PBEsol predicts that K2Ag2Cd2SeS3 (P1) (remark: doubtful: the cell and its end members may not have kept one structure) has a mixing enthalpy with respect to P2/c KAgCdSe2 and P2/c KAgCdS2 of 1.269 meV per atom.